Formula	Case	Method	Result
gaseous HfCl2⁺	doublet, cation of: hafnium dichloride	ωB97X-D3(BJ)	net atomic charge of hafnium in the Hirshfeld scheme 1.05 e; per-atom Cl Hirshfeld charge -0.02 e; Hirshfeld spin on Hf 0.97; Hirshfeld spin population on each Cl atom 0.01
gaseous Hf(NMe2)2(OEt)⁺	singlet, cation of: bis(dimethylamido)(ethoxo)hafnium	ωB97X-D3(BJ)	net atomic charge of hafnium in the Hirshfeld scheme 1.02 e; min. Hirshfeld charge, single NMe2 ligand 0.01 e; highest sum of Hirshfeld atomic charges within one dimethylamido ligand 0.05 e; partial charge of the coordinated ethoxy group in the Hirshfeld scheme -0.08 e
gaseous Hf(O)H⁺	triplet, rearranged, cation of: hydridooxohafnium	ωB97X-D3(BJ)	net atomic charge of hafnium in the Hirshfeld scheme 1.06 e; net atomic charge of oxygen in the Hirshfeld scheme -0.31 e; net atomic charge of hydrogen in the Hirshfeld scheme 0.25 e; Hirshfeld spin on Hf 1.99; Hirshfeld spin on O 0.01; Hirshfeld spin on H 0.00
gaseous HfF2(NH3)⁺	doublet, cation of: amminedifluorohafnium	ωB97X-D3(BJ)	net atomic charge of hafnium in the Hirshfeld scheme 1.02 e; per-atom F Hirshfeld charge -0.22 e; stockholder (Hirshfeld) charge on the ammine group 0.43 e; Hirshfeld spin on Hf 0.95; Hirshfeld spin population on each F atom 0.01; Hirshfeld spin population on the NH3 ligand 0.03
gaseous Hf(OEt)3	name: triethoxohafnium	ωB97X-D3(BJ)	net atomic charge of hafnium in the Hirshfeld scheme 0.64 e; Hirshfeld charge on each ethoxo ligand -0.21 e; Hirshfeld spin on Hf 0.94; Hirshfeld spin population on each ethoxo ligand 0.02
gaseous HfCl3⁻	singlet, anion of: hafnium trichloride	ωB97X-D3(BJ)	net atomic charge of hafnium in the Hirshfeld scheme -0.03 e; per-atom Cl Hirshfeld charge -0.33 e